When the (112) surface plane of ordered Sn0.75Ge0.25 (P-4m2, No. 115) is calculated with r2SCAN, the work function is 4.5 eV.
We ran r2SCAN on the (112) surface plane of Ti3Ru (Immm, No. 71) and found that its work function is 4.4 eV.
We ran r2SCAN on the (110) surface of BaNi2Zn9 (I41/amd) (no spin) and found that its work function is 3.2 eV.
We ran r2SCAN on the (001) surface plane of Ti2TaSn (Cmcm, No. 63) and found that its work function is 4.4 eV.
We ran r2SCAN+rVV10 on the (111) surface plane of CoGa2 (P4/mmm, No. 123) (NSP calculation) and found that its work function is 4.8 eV.
We ran r2SCAN on the (100) surface plane of ZrNiZn4 (Pmma, No. 51) (NSP calculation) and found that its work function is 4.2 eV.
When the (100) surface plane of Cu3Al (Pmmn, No. 59) is calculated with r2SCAN, the work function is 4.9 eV.
We ran r2SCAN on the (311) surface plane of C15 LaRh2 (Fd-3m, No. 227) and found that its work function is 3.2 eV.
When the (211) surface of TiGe (Pnma) is calculated with PBEsol, the work function is 4.1 eV.
When the (112) surface plane of AcAgBi2 (P4/nmm, No. 129) is calculated with r2SCAN+rVV10, the work function is 4.0 eV.
When the (130) surface plane of MgZr3O (Cmcm, No. 63) is calculated with r2SCAN, the work function is 3.6 eV.
We ran r2SCAN on the (011) surface plane of Co3In2Sn2 (Immm, No. 71) and found that its work function is 4.5 eV.